Pd13Te3 (space group Fd-3m)
functional: optB88-vdW
mean density of states in a window of roughly ±0.4 eV centred on EF: 0.609 states/eV per atom

AgZn2AlSe4 (space group I-42m), (100) surface, 14.4 Å film
functional: PBEsol
specific surface energy: 0.65 J m⁻²

Zr3CP (space group Cmcm)
functional: r2SCAN
ΔHf: -1.21 eV/atom

Ti8C3N2(110) slab (space group C2/m), d_slab = 5.1 Å
functional: r2SCAN
mean density of states in a window of roughly ±0.2 eV centred on EF: 1.003 states/eV per atom